Calculated properties

Calculations on the reaction Ru(EtCp)(dmpd)* → Ru(dmpd)* + (EtCp)* on Ru(0001) precovered with 0.6 (EtCp) per nm² (1.59 nm² cell, dmpd: 2,4-dimethylpentadienyl) with rev-vdW-DF2 (remark: this method missed its lab check on clean surfaces' barriers; any barrier to entering the layer is left out; DFT didn't follow the whole path; the saddle is mainly another motion than the bond's breaking) yield a transition-state level on the energy profile, with the gas-phase reactant as zero of -0.17 eV. With rev-vdW-DF2, we obtain for the reaction MoCp(CO)2(NO)* → Mo(CO)2(NO)* + (Cp)* on Mo(321) precovered with 1.8 (Cp) per nm² (1.67 nm² cell) (remark: this method missed its lab check on clean surfaces' barriers; the barrier may be far too high, as the path may not begin at the reactant's lowest pose) a transition-state level on the energy profile, with the gas-phase reactant as zero of -4.09 eV.